Relaxed structures from a DFT study of the ligand transfer F* + BCl3 → Cl* + BFCl2, which hands Cl to a top La atom (originally bonded to 9 F; already with 1 Cl in place of as many F) on LaF3(0001)

They can include metastable forms and reference structures, such as a clean host or a free molecule. Learned potentials proposed many of the starting structures, and made any amorphous part.

A slab (BCl4F80La27), relaxed in r2SCAN+rVV10 with the first 24 atoms held:
112
Lattice="12.3864 0 0 6.1932 10.727 0 0 0 27.5" pbc="T T F"
F 9.851 0.834 6.003
F 6.738 0.966 6.004
F 1.99 1.778 6.003
F 3.66 4.408 6.004
F 12.938 4.535 6
F 8.18 5.353 6.004
F 9.845 7.982 6
F 6.738 8.114 6.003
F 14.376 8.937 6
F 10.323 3.577 6.57
F 16.513 7.152 6.57
F 10.322 10.725 6.57
F 0 0 7.025
F 6.193 3.575 7.03
F 12.386 7.151 7.018
La 8.314 2.275 7.205
La 4.007 2.389 7.205
La 12.455 2.486 7.204
La 14.505 5.848 7.205
La 10.198 5.968 7.205
La 6.259 6.062 7.205
La 8.312 9.424 7.204
La 16.392 9.543 7.204
La 12.455 9.638 7.205
F 2.062 3.567 8.012
F 8.251 7.16 8.01
F 14.459 10.726 8.005
F 2.283 0.897 8.402
F 5.844 1.175 8.419
F 10.463 1.534 8.413
F 8.448 4.473 8.406
F 12.023 4.729 8.42
F 4.286 5.073 8.396
F 14.657 8.056 8.404
F 5.833 8.308 8.404
F 10.473 8.661 8.437
F 8.137 2.131 9.616
F 12.644 2.334 9.606
F 3.975 2.603 9.626
F 14.34 5.688 9.586
F 6.463 5.978 9.607
F 10.124 6.186 9.607
F 8.087 9.332 9.626
F 12.698 9.596 9.605
F 16.409 9.793 9.608
F 10.31 3.608 10.434
F 16.498 7.141 10.357
F 10.353 10.701 10.386
F 12.395 7.165 10.656
La 2.122 1.19 10.818
La 10.295 1.241 10.846
F 6.172 3.57 10.785
La 12.393 4.743 10.847
La 4.077 4.79 10.808
La 8.272 4.8 10.828
La 6.161 8.292 10.821
La 14.482 8.376 10.811
La 6.209 1.144 10.857
La 10.295 8.338 10.878
F 6.198 10.718 10.993
F 2.048 3.544 11.213
F 8.284 0.001 11.288
F 8.237 7.191 11.264
F 14.519 6.227 12.036
F 4.27 2.014 12.129
F 12.071 2.451 12.068
F 8.358 2.63 12.086
F 10.548 5.861 12.078
F 5.889 5.957 12.077
F 16.603 9.209 12.052
F 12.12 9.477 12.084
F 8.539 9.802 12.104
F 3.655 4.397 13.137
F 8.186 5.312 13.157
F 10.202 0.906 13.281
F 6.648 0.974 13.297
F 1.872 1.441 13.275
F 12.747 4.708 13.256
F 6.488 8.434 13.26
F 14.33 8.613 13.255
F 10.159 8.155 13.412
F 10.219 3.634 13.688
F 4.162 7.017 13.697
F 4.255 0.013 14.021
F 6.16 3.568 14.059
La 14.554 5.918 14.448
La 16.534 9.32 14.442
La 8.312 2.348 14.505
La 3.988 2.416 14.509
La 12.219 2.491 14.467
La 10.217 5.889 14.517
La 6.236 5.985 14.502
La 12.489 9.571 14.493
La 8.312 9.667 14.456
F 12.387 7.137 14.582
F 12.345 0.003 14.784
F 14.34 3.571 15.132
F 8.238 7.298 15.057
F 14.581 10.626 15.06
F 8.299 4.542 15.534
F 4.283 4.96 15.52
F 11.776 4.511 15.64
F 14.972 7.901 15.638
F 2.48 0.9 15.699
F 10.314 1.904 15.717
F 5.632 7.99 15.692
F 10.371 8.826 15.93
Cl 6.024 1.402 16.276
B 10.651 8.485 17.328
Cl 10.292 6.665 17.494
Cl 12.48 8.79 17.505
Cl 9.611 9.502 18.38

A slab (BCl4F80La27), relaxed in r2SCAN+rVV10 with the first 24 atoms held:
112
Lattice="12.3864 0 0 6.1932 10.727 0 0 0 27.5" pbc="T T F"
F 9.851 0.834 6.003
F 6.738 0.966 6.004
F 1.99 1.778 6.003
F 3.66 4.408 6.004
F 12.938 4.535 6
F 8.18 5.353 6.004
F 9.845 7.982 6
F 6.738 8.114 6.003
F 14.376 8.937 6
F 10.323 3.577 6.57
F 16.513 7.152 6.57
F 10.322 10.725 6.57
F 0 0 7.025
F 6.193 3.575 7.03
F 12.386 7.151 7.018
La 8.314 2.275 7.205
La 4.007 2.389 7.205
La 12.455 2.486 7.204
La 14.505 5.848 7.205
La 10.198 5.968 7.205
La 6.259 6.062 7.205
La 8.312 9.424 7.204
La 16.392 9.543 7.204
La 12.455 9.638 7.205
F 2.069 3.576 8.042
F 8.254 7.152 8.032
F 14.451 10.725 8.041
F 2.296 0.921 8.421
F 5.851 1.116 8.414
F 10.433 1.527 8.402
F 8.498 4.497 8.409
F 12.034 4.701 8.402
F 4.25 5.104 8.385
F 14.666 8.085 8.387
F 5.855 8.28 8.397
F 10.44 8.672 8.393
F 8.043 2.231 9.613
F 12.628 2.281 9.596
F 4.121 2.649 9.609
F 14.248 5.805 9.588
F 6.448 5.862 9.606
F 10.251 6.216 9.607
F 8.074 9.342 9.627
F 12.607 9.436 9.636
F 16.488 9.791 9.604
F 4.121 0.021 10.309
F 4.131 7.156 10.271
F 10.327 3.558 10.351
La 10.315 1.218 10.832
La 8.305 4.75 10.847
La 12.369 4.732 10.83
La 4.131 4.812 10.792
La 6.156 8.311 10.819
La 14.492 8.314 10.807
La 10.317 8.395 10.818
La 2.093 1.196 10.869
La 6.157 1.18 10.861
F 12.369 7.149 11.011
F 6.197 3.589 11.094
F 6.214 10.705 11.051
F 2.091 3.584 11.16
F 8.256 7.159 11.245
F 14.436 10.706 11.159
F 14.785 6.049 12.035
F 5.892 6.177 12.046
F 4.053 2.038 12.1
F 8.539 2.464 12.091
F 12.231 2.584 12.059
F 10.286 5.601 12.063
F 16.458 9.185 12.08
F 8.644 9.708 12.109
F 12.014 9.828 12.149
F 10.73 0.803 13.148
F 13.853 8.159 13.122
F 4.309 4.482 13.207
F 12.565 5.115 13.215
F 6.281 1.682 13.304
F 7.948 4.845 13.276
F 10.416 8.023 13.265
F 6.452 8.54 13.257
F 1.773 1.17 13.351
F 10.323 3.46 13.726
F 16.428 7.236 13.748
F 4.183 0.11 14.094
F 14.437 10.694 14.15
La 6.032 6.076 14.439
La 14.463 6.065 14.44
La 12.278 2.32 14.505
La 8.269 2.444 14.522
La 4.223 2.471 14.496
La 10.334 5.767 14.467
La 12.335 9.407 14.524
La 8.397 9.503 14.466
La 16.565 9.539 14.509
F 14.443 3.583 14.581
F 8.241 7.109 14.815
F 6.192 3.737 15.05
F 6.308 10.625 15.041
F 12.329 7.06 15.114
F 10.178 1.354 15.537
F 14.697 8.342 15.523
F 11.903 4.391 15.611
F 4.018 5.358 15.601
F 8.868 4.415 15.722
F 5.636 8.027 15.7
F 10.285 8.798 15.689
F 2.397 1.081 15.843
Cl 6.272 0.959 16.295
B 2.272 1.382 17.271
Cl 12.924 2 17.515
Cl 3.492 2.752 17.552
Cl 8.804 10.581 18.169

A slab (BCl4F80La27), relaxed in r2SCAN+rVV10 with the first 24 atoms held:
112
Lattice="12.3864 0 0 6.1932 10.727 0 0 0 27.5" pbc="T T F"
F 9.851 0.834 6.003
F 6.738 0.966 6.004
F 1.99 1.778 6.003
F 3.66 4.408 6.004
F 12.938 4.535 6
F 8.18 5.353 6.004
F 9.845 7.982 6
F 6.738 8.114 6.003
F 14.376 8.937 6
F 10.323 3.577 6.57
F 16.513 7.152 6.57
F 10.322 10.725 6.57
F 0 0 7.025
F 6.193 3.575 7.03
F 12.386 7.151 7.018
La 8.314 2.275 7.205
La 4.007 2.389 7.205
La 12.455 2.486 7.204
La 14.505 5.848 7.205
La 10.198 5.968 7.205
La 6.259 6.062 7.205
La 8.312 9.424 7.204
La 16.392 9.543 7.204
La 12.455 9.638 7.205
F 8.255 0.005 7.996
F 2.071 3.571 8.002
F 8.252 7.147 8.006
F 2.258 0.896 8.435
F 5.833 1.173 8.429
F 10.477 1.525 8.435
F 8.461 4.458 8.409
F 12.039 4.755 8.395
F 4.289 5.082 8.384
F 14.628 8.053 8.396
F 5.828 8.317 8.423
F 10.498 8.645 8.399
F 8.15 2.135 9.632
F 12.659 2.461 9.613
F 3.97 2.601 9.63
F 14.382 5.692 9.584
F 6.445 5.96 9.607
F 10.137 6.136 9.602
F 8.18 9.251 9.603
F 12.666 9.626 9.636
F 16.294 9.76 9.611
F 16.508 7.179 10.434
F 12.401 7.181 10.524
F 10.305 10.71 10.468
F 10.35 3.566 10.554
F 6.192 10.709 10.555
F 6.171 3.56 10.772
La 4.097 4.805 10.782
La 8.28 4.762 10.829
La 12.418 4.771 10.805
La 6.214 8.306 10.837
La 10.293 8.325 10.809
La 14.474 8.392 10.808
La 6.196 1.142 10.876
La 2.069 1.226 10.855
La 10.3 1.183 10.874
F 2.077 3.563 11.214
F 8.247 7.145 11.193
F 8.259 0.016 11.297
F 14.446 6.258 12.035
F 4.288 2.03 12.15
F 12.212 2.143 12.105
F 8.329 2.637 12.117
F 5.865 5.932 12.081
F 10.619 5.871 12.073
F 16.776 9.37 12.091
F 12.036 9.455 12.149
F 8.264 9.855 12.092
F 3.675 4.442 13.12
F 8.217 5.354 13.141
F 12.862 4.481 13.15
F 9.853 8.126 13.188
F 14.425 8.832 13.179
F 10.107 0.961 13.349
F 6.548 8.225 13.309
F 6.583 0.961 13.357
F 2.039 1.45 13.498
F 10.308 3.687 13.713
F 16.421 7.049 13.753
F 6.208 3.573 13.996
F 12.407 7.122 13.967
F 4.163 0.029 14.31
La 14.439 5.865 14.421
F 6.171 10.662 14.431
La 8.354 2.366 14.523
La 4.112 2.501 14.484
La 12.27 2.485 14.492
La 6.209 5.986 14.479
La 10.234 6.012 14.47
La 16.488 9.35 14.504
La 8.328 9.511 14.466
La 12.501 9.504 14.535
F 14.416 3.563 15.146
F 8.216 7.219 15.153
F 14.595 10.668 15.177
F 8.349 4.546 15.52
F 4.332 4.872 15.511
F 12.037 4.854 15.525
F 14.477 7.969 15.561
F 10.681 8.364 15.574
F 5.461 7.877 15.708
F 10.365 2.072 15.759
Cl 6.046 1.44 16.341
Cl 1.855 1.07 16.616
F 7.592 9.173 16.926
Cl 17.729 10.516 17.507
B 7.144 10.251 17.671
Cl 7.77 10.31 19.331

A slab (BCl4F80La27), relaxed in r2SCAN+rVV10 with the first 24 atoms held:
112
Lattice="12.3864 0 0 6.1932 10.727 0 0 0 27.5" pbc="T T F"
F 9.851 0.834 6.003
F 6.738 0.966 6.004
F 1.99 1.778 6.003
F 3.66 4.408 6.004
F 12.938 4.535 6
F 8.18 5.353 6.004
F 9.845 7.982 6
F 6.738 8.114 6.003
F 14.376 8.937 6
F 10.323 3.577 6.57
F 16.513 7.152 6.57
F 10.322 10.725 6.57
F 0 0 7.025
F 6.193 3.575 7.03
F 12.386 7.151 7.018
La 8.314 2.275 7.205
La 4.007 2.389 7.205
La 12.455 2.486 7.204
La 14.505 5.848 7.205
La 10.198 5.968 7.205
La 6.259 6.062 7.205
La 8.312 9.424 7.204
La 16.392 9.543 7.204
La 12.455 9.638 7.205
F 14.445 3.573 8.008
F 8.257 7.157 8.015
F 14.455 10.724 8.006
F 2.273 0.899 8.398
F 5.841 1.166 8.414
F 10.473 1.51 8.428
F 8.455 4.475 8.397
F 12.024 4.725 8.407
F 4.279 5.088 8.417
F 14.663 8.056 8.412
F 5.833 8.318 8.408
F 10.469 8.674 8.418
F 8.136 2.114 9.612
F 12.661 2.359 9.615
F 3.958 2.618 9.6
F 14.308 5.708 9.592
F 6.473 5.99 9.6
F 10.176 6.197 9.596
F 8.096 9.334 9.626
F 12.686 9.558 9.606
F 16.388 9.783 9.639
F 4.15 0.006 10.371
F 10.303 3.571 10.377
F 4.12 7.138 10.38
F 6.19 3.579 10.745
La 2.118 1.203 10.819
La 6.199 1.155 10.838
La 12.377 4.724 10.821
La 4.082 4.778 10.846
La 8.287 4.802 10.8
F 12.383 7.157 10.822
La 6.17 8.295 10.839
La 10.285 8.375 10.844
La 14.491 8.365 10.835
La 10.282 1.223 10.88
F 12.383 0.004 10.973
F 8.26 7.176 11.227
F 14.427 3.57 11.256
F 14.461 10.722 11.326
F 10.471 5.69 12.049
F 14.59 6.199 12.038
F 4.273 2.163 12.06
F 12.036 2.477 12.082
F 8.359 2.636 12.076
F 5.886 5.952 12.076
F 16.62 9.206 12.119
F 12.103 9.54 12.063
F 8.518 9.817 12.11
F 1.892 1.589 13.218
F 8.195 5.25 13.153
F 6.642 8.283 13.223
F 6.532 1.062 13.268
F 3.737 4.501 13.262
F 12.65 4.8 13.282
F 10.201 8.064 13.285
F 14.255 8.501 13.278
F 10.147 0.925 13.36
F 4.176 0.076 13.793
F 10.225 3.502 13.825
F 4.195 7.056 13.83
F 6.155 3.609 14.079
La 14.508 6.017 14.442
La 3.979 2.407 14.472
La 8.181 2.358 14.459
La 12.334 2.477 14.481
La 10.272 5.817 14.451
La 6.327 6.065 14.484
La 16.503 9.362 14.546
La 8.397 9.583 14.517
La 12.323 9.571 14.464
F 12.385 0.017 14.56
F 12.347 7.132 14.738
F 14.321 3.629 15.05
F 14.475 10.655 14.974
F 8.38 7.2 15.121
F 8.35 4.504 15.534
F 2.474 0.923 15.624
F 5.849 8.138 15.636
F 11.731 4.491 15.7
F 14.905 7.959 15.699
F 10.416 9.013 15.711
F 10.237 1.788 15.909
Cl 4.324 4.955 16.246
Cl 5.95 1.29 16.256
F 16.719 10.475 16.87
B 10.58 1.109 17.177
Cl 12.347 1.613 17.478
Cl 9.399 1.6 18.433

A slab (BCl4F80La27), relaxed in r2SCAN+rVV10 with the first 24 atoms held:
112
Lattice="12.3864 0 0 6.1932 10.727 0 0 0 27.5" pbc="T T F"
F 9.851 0.834 6.003
F 6.738 0.966 6.004
F 1.99 1.778 6.003
F 3.66 4.408 6.004
F 12.938 4.535 6
F 8.18 5.353 6.004
F 9.845 7.982 6
F 6.738 8.114 6.003
F 14.376 8.937 6
F 10.323 3.577 6.57
F 16.513 7.152 6.57
F 10.322 10.725 6.57
F 0 0 7.025
F 6.193 3.575 7.03
F 12.386 7.151 7.018
La 8.314 2.275 7.205
La 4.007 2.389 7.205
La 12.455 2.486 7.204
La 14.505 5.848 7.205
La 10.198 5.968 7.205
La 6.259 6.062 7.205
La 8.312 9.424 7.204
La 16.392 9.543 7.204
La 12.455 9.638 7.205
F 8.264 0 8.04
F 14.448 3.574 8.041
F 8.252 7.151 8.031
F 2.294 0.918 8.402
F 5.852 1.125 8.416
F 10.437 1.513 8.397
F 8.482 4.5 8.397
F 12.033 4.707 8.393
F 4.25 5.101 8.409
F 14.678 8.08 8.384
F 5.85 8.283 8.402
F 10.436 8.673 8.4
F 8.046 2.233 9.613
F 12.622 2.287 9.597
F 4.099 2.649 9.604
F 14.241 5.805 9.593
F 6.451 5.88 9.627
F 10.239 6.217 9.603
F 8.071 9.35 9.624
F 12.625 9.439 9.606
F 16.481 9.776 9.634
F 4.137 0.018 10.319
F 10.317 3.567 10.301
F 4.127 7.136 10.288
La 2.105 1.188 10.828
La 10.312 1.236 10.821
La 12.355 4.741 10.805
La 8.305 4.757 10.822
La 6.147 8.312 10.833
La 14.483 8.313 10.8
La 10.31 8.396 10.834
La 6.167 1.18 10.868
La 4.116 4.795 10.853
F 12.362 7.145 10.987
F 6.201 10.713 11.034
F 6.2 3.599 11.103
F 14.441 3.583 11.172
F 14.459 10.714 11.163
F 8.248 7.158 11.257
F 10.287 5.592 12.045
F 4.052 2.098 12.07
F 8.54 2.491 12.09
F 12.148 2.629 12.058
F 14.78 6.06 12.054
F 5.861 6.195 12.103
F 16.428 9.074 12.144
F 8.628 9.707 12.099
F 12.096 9.78 12.088
F 10.746 0.769 13.133
F 13.831 8.112 13.124
F 1.714 1.214 13.234
F 12.531 5.133 13.221
F 6.287 1.649 13.286
F 4.237 4.514 13.301
F 7.976 4.911 13.257
F 10.477 8.006 13.264
F 6.435 8.58 13.271
F 10.293 3.467 13.744
F 4.241 0.071 13.861
F 16.43 7.142 13.99
F 14.454 10.724 14.132
La 10.314 5.773 14.449
La 12.275 2.328 14.46
La 4.142 2.372 14.504
La 8.237 2.451 14.521
La 6.172 6.11 14.47
La 14.356 6.085 14.451
La 12.344 9.43 14.495
La 16.572 9.534 14.528
La 8.407 9.658 14.497
F 14.397 3.623 14.603
F 8.297 7.182 14.817
F 6.178 3.741 14.978
F 12.279 7.069 15.143
F 6.269 10.708 15.099
F 10.18 1.398 15.537
F 14.623 8.434 15.491
F 2.549 1.003 15.642
F 11.888 4.348 15.627
F 8.785 4.482 15.696
F 4.042 5.111 15.74
F 5.725 8.093 15.7
F 10.304 8.954 15.702
Cl 6.228 0.972 16.281
B 3.947 4.997 17.195
Cl 3.748 3.205 17.547
Cl 14.803 5.956 17.61
Cl 5.496 5.697 17.851
